Calculated properties

[r²SCAN+rVV10] film of PdHg(111) on PtSn₂(110): work of separation = 1.89 J/m2, shortest interatomic distance across the interface = 2.57 Å, contact potential difference Φ(PdHg) − Φ(PtSn₂) = 0.07 eV
[r²SCAN+rVV10 with HSE06 band edges] I-42d MgGeP2(110) on Fm-3m CaF2(111): barrier height for holes going from MgGeP₂ to CaF₂ = 4.72 eV, barrier height for electrons going from CaF₂ to MgGeP₂ = -2.68 eV
[r²SCAN+rVV10 with HSE06 band edges] Rh(111)/BaNiO₃(10-10) (remark: this method failed a lab check: a barrier's change between two metals on one substrate): n-type barrier height = 0.46 eV, p-type barrier height = 2.74 eV
[r²SCAN+rVV10 with HSE06 band edges] Sr₃Sn₂O₇(100)/La₂Si₂O₇(001) heterojunction: barrier height for holes going from Sr₃Sn₂O₇ to La₂Si₂O₇ = 0.87 eV, barrier height for electrons going from La₂Si₂O₇ to Sr₃Sn₂O₇ = -1.95 eV
[r²SCAN with HSE06 band edges] AlGaN₂(0001)–YH₂ interface (remark: this method failed its lab check): n-type barrier height = 1.57 eV, p-type barrier height = 2.61 eV
[r²SCAN with HSE06 band edges] CdZnTe₂(110)–NiAl interface (remark: this method failed a lab check: a barrier's change between two contacts on one III–V crystal; this method failed a lab check: a barrier's change between two nitrides or other such compounds on Si or Ge): n-type barrier height = 0.52 eV, p-type barrier height = 0.96 eV
[r²SCAN+rVV10] P31c Si3N4(10-10) on Fm-3m NiSi2(110), which rearranged (remark: this method missed its lab check): static relative permittivity of the film normal to the interface = 7.84
[r²SCAN+rVV10] film of AlF₃(0001) on In₆WO₁₂(0001): work of separation = 1.29 J/m2, shortest interatomic distance across the interface = 1.85 Å, potential step due to the interface dipole = 3.43 eV
[a dielectric-dependent hybrid with spin–orbit coupling] SrGeO₃/LaAlO₃ heterostructure (substrate: LaAlO₃(001)) (remark: this method failed a lab check: barrier for electrons): barrier height for electrons going from SrGeO₃ to LaAlO₃ = 3.118 eV
[r²SCAN+rVV10] film of rhombohedral GeTe(11-20) on LiCl(100): work of separation = 0.23 J/m2, shortest interatomic distance across the interface = 3.32 Å, potential step due to the interface dipole = 0.22 eV
[r²SCAN+rVV10] P63/mmc AlTi4N3(0001) on Fm-3m ZrC(100): work of separation = 3.58 J/m2, shortest interatomic distance across the interface = 2.18 Å, contact potential difference Φ(AlTi₄N₃) − Φ(ZrC) = 0.72 eV
[DFT-r2SCAN] amorphous SiO2/largely crystalline HfO2 with an oxide layer of 50% Bi and 50% Sn, at 3.6×10¹⁴ cations/cm² (remark: a learned potential made the glass; this method failed its lab check): threshold voltage shift = -0.192 V, thickness added by the inserted layer = 1.526 Å, energy difference ΔE per cation relative to the parent oxide crystal = 0.101 eV
[r²SCAN+rVV10 with dielectric-dependent hybrid r²SCAN band edges] I-42d AgGaS2(103) on I-42d CuGaSe2(103), fit 2 (remark: not checked against measurements): barrier height for holes going from AgGaS₂ to CuGaSe₂ = -1.04 eV, barrier height for electrons going from CuGaSe₂ to AgGaS₂ = 0.30 eV
[r²SCAN+rVV10] film of TbAs(100) on Bi₂O₂Te(112) (remark: this method failed a lab check: work of separation): work of separation = 0.68 J/m2
[r²SCAN+rVV10] film of CaCrO₄(101) on tetragonal BaTiO₃(110): work of separation = 0.96 J/m2, shortest interatomic distance across the interface = 2.09 Å, potential step due to the interface dipole = 1.02 eV
[r²SCAN+rVV10] Cu₃Au(111) bonded to LaInO₃(100) (orthorhombic perovskite structure) (remark: this method failed a lab check: a work of adhesion's change between two substrates): work of separation = 1.30 J/m2, work of adhesion (limited to the metal's work of cohesion) = 1.30 J/m2, Young–Dupré contact angle = 102 degrees